trigonal W6Mo3Se26S16 (space group P3) was studied in HSE06+D3, where its computed E_g^dir equals 2.03 eV, its computed E_g (with SOC) equals 1.89 eV, its density equals 5.41 g/cm³ and its formation energy ΔE_cp relative to the most competing phases equals 69 meV per atom.
GaTaW8Se3S15 (space group P-3m1) was studied in DFT-r2SCAN, where its magnetization M equals 0.00 μ_B/atom.
Within r2SCAN, against HSE06's band edges, a strontium atom occupying a bismuth lattice site (SrBi) in trigonal BiSiBO5 (space group P3_1) is found to have an acceptor energy level E_A measured from the top of the valence band of 1.09 eV and a deepest defect level measured from the nearest band edge of 1.09 eV.
Within DFT-HSE06, monoclinic vanadium(II) phosphate (space group P2_1/c) is found to have an ε_inf of 3.10, a lowest zone-center optical phonon frequency of 112 cm^-1 and a maximum zone-center phonon frequency with LO-TO splitting of 1175 cm^-1.
rhombohedral La2Rh3Al (space group R-3m) was studied in DFT-r2SCAN, where its bulk modulus K equals 117 GPa.
The (130) surface of PtGa3 (space group Cmcm) was studied in DFT-r2SCAN, where its vacuum work function equals 4.42 eV.
ScTaFe4 (space group P-6m2) was studied in DFT-r2SCAN, where its average vacancy-set energy equals 2.61 eV.
orthorhombic Cd2O(CO3) (space group Pnma) was studied in DFT-r2SCAN, where its magnetization M equals 0.00 μ_B/atom.
Within DFT-HSE06, Rb3CuSi4 (space group Pmmn) is found to have a computed energy gap of 1.62 eV.
Within r2SCAN+rVV10, NaTa13Bi2 (space group P4/mmm) is found to have a computed energy gap of 0.00 eV.
Within RPBE, the rhombohedral ordered CoSb1.5As1.5(10-11) surface (space group R-3) is found to have a RPBE ΔE_ads(*H) of -0.01 eV.
Within DFT-r2SCAN, Ba3LaRu2Ta2O12 (space group P-4m2) is found to have a cell volume per atom of 13.2 Å^3/atom.
Gd3HfO5N (space group Cmc21) was studied in DFT-r2SCAN, where its bulk modulus K equals 94 GPa.
Within DFT-r2SCAN, monoclinic Ta2IrAl3 (space group Pm) is found to have a rigidity modulus of 124 GPa and an elastic modulus (E) of 310 GPa.
The (121) surface of CdAl2SnAs4 (space group I-4) was studied in DFT-r2SCAN, where its surface energy γ equals 0.74 J m⁻².
orthorhombic CsGa3Te4 (space group Pbam) was studied in r2SCAN+rVV10, where its rigidity modulus equals 10 GPa and its elastic modulus (E) equals 26 GPa.
Within DFT-r2SCAN, the (01-11) surface of TiTa35InSi17C18 (space group P3m1) is found to have a surface energy γ of 2.29 J m⁻².
the orthorhombic SmCoGe2(010) surface (space group Cmcm) was studied in DFT-r2SCAN, where its surface energy γ equals 1.06 J m⁻².
rhombohedral Ni10Pt9H2 (space group R-3m) was studied in DFT-r2SCAN (remark: the magnetic order is undecided), where its site magnetic moment (max.) equals 1.06 μ_B, its spontaneous magnetization equals 0.33 T, its Fermi-level spin polarization magnitude equals 31 % and its energy of the lowest non-ferromagnetic order relative to the ferromagnetic state equals -1.8 meV per magnetic atom.
Within r2SCAN+rVV10, trigonal CsK2Sc9Te12 (space group P-31m) is found to have a density of 5.04 g/cm³, a formation energy ΔE_cp relative to the most competing phases of 13 meV per atom, a cohesive energy of 4.35 eV atom⁻¹ and a density of states at the Fermi level of 0.38 per eV per atom.
Within DFT-r2SCAN, Zr3Si2AsS3 (space group Pmmn) is found to have an E_form of -1.34 eV atom⁻¹.
Within DFT-r2SCAN, SrCaAlTaO6 (space group F-43m) is found to have a density of 6.21 g/cm³ and a cohesive energy of 6.59 eV atom⁻¹.
triclinic HgNb6S14 (space group P1) was studied in r2SCAN+rVV10 (remark: the magnetic order is undecided), where its magnetization M equals 0.00 μ_B/atom.
Within DFT-r2SCAN, monoclinic LuScPd (space group C2/m) is found to have a density of 8.50 g/cm³, a formation energy ΔE_cp relative to the most competing phases of 9 meV per atom, a cohesive energy of 4.81 eV atom⁻¹ and a density of states at the Fermi level of 0.57 per eV per atom.